DFT results

Pt3CoGe2Si2 in Pm by DFT (PBE) → density of states within about 0.4 eV of the Fermi level 0.298 states/eV per atom
NiSBr in Pmmn, sheet, 1 layer by DFT-LDA → density of states within about 0.2 eV of the Fermi level 0.640 states/eV per atom
CsSrGa4H4 in P2/m, neutral vacancy on the H sublattice (V(H)) (site 2 of 2), 40-atom host supercell by DFT (PBEsol) → mean outward shift of the defect site's first shell of neighbours 0.096 Å, largest shift of a host atom 0.389 Å
Ga3AsN2 in Cmc21, (010) surface, 8.9 Å slab by DFT (PBEsol) → electron affinity 4.06 eV
GeSi3C3Sn in Cm by DFT (PBEsol) (remark: doubtful: the average over energy may be far from the value at the Fermi level itself, and can even change the other way) → density of states within about 0.4 eV of the Fermi level 0.145 states/eV per atom
Pt in Fm-3m, (110) surface, 6.9 Å film by DFT (PBEsol) → surface energy 2.27 J/m²; vs expt.: Pt (Fm-3m): mean surface energy 2.28 J/m² (at the melting point)
ilmenite-type NaNbO3 in R-3, (10-11) surface, 17.9 Å film by r2SCAN meta-GGA → electron affinity 2.57 eV
BaSr2Ti3O9 in P-3m1 by DFT (PBEsol) → volume 12.2 Å³ per atom
HfWO4 in P21 by PET-MAD-S 1.6 (machine-learned potential) (remark: without LO-TO splitting) → highest zone-center phonon 711 cm⁻¹
CsGaS2-mC16 in C2/c, neutral Cs vacancy, 32-atom cell, from the pure elements by MACE-MPA-0 (machine-learned potential) → formation energy 2.59 eV
NbW2S4Se2 in Cm, I incorporated on the S sublattice (I(S)) (site 3 of 4), 1 out of 12 by r2SCAN+D3(BJ) → lattice constant a 12.84 Å, lattice constant b 3.289 Å, lattice constant c 9.943 Å, mean distance from the doped site to its 3 nearest neighbours 2.714 Å, change in volume per atom 3.965 %
ScBiSb2Te6 in Cm, two-dimensional crystal, 3 layers thick by DFT-LDA (remark: doubtful) → electron affinity 5.71 eV